DFT results

When the reactant complex of the gas-phase protolysis Ir(acac)(CO)2 + CH3CH(CH3)OH → Ir(CH3CH(CH3)O)(CO)2 + Hacac (singlet; Hacac: acetylacetone (enol), acac: acetylacetonate) is calculated with ωB97X-D3(BJ), the entropy change from the isolated reactants at 298 K and 1 bar is -162.7 J/(mol K) and the Hirshfeld charge of the first reactant fragment is 0.06 e. When an intermediate in the gas-phase ligand metathesis MoBr$_4$ + AlI$_3$ → MoBr$_3$I + AlBrI$_2$ (triplet electronic state, with both the bonds the reaction breaks and those it forms) is calculated with ωB97X-D3(BJ), the entropy change from the isolated reactants at 298 K and 1 bar is -168.2 J/(mol K), the Hirshfeld charge of the first reactant fragment is -0.02 e and the sum of atomic spin populations over the first reactant is 1.97. We ran ωB97X-D3(BJ) on the product complex of the gas-phase ligand exchange Cu(acac)2 + Al(CH3)3 → Cu(acac)(CH3) + Al(acac)(CH3)2 (doublet; acac: acetylacetonate) and found that its entropy change from the isolated reactants at 298 K and 1 bar is -181.8 J/(mol K), its oxygen–aluminum interatomic distance for the additional bond joining the reactants is 2.11 Å, its Mayer bond order for the additional inter-reactant O-Al bond is 0.27, its Hirshfeld charge of the first reactant fragment is 0.34 e and its sum of atomic spin populations over the first reactant is 0.76. We ran ωB97X-D3(BJ) on the post-reaction adduct of the vapor-phase silylation V(N(CH$_3$)$_2$)4 + SiH$_4$ → V(N(CH$_3$)$_2$)3(SiH$_3$) + HN(CH$_3$)$_2$ (spin multiplicity 2) and found that its entropy change from the isolated reactants at 298 K and 1 bar is -144.8 J/(mol K), its Hirshfeld charge of the first reactant fragment is 0.06 e and its sum of atomic spin populations over the first reactant is 1.03.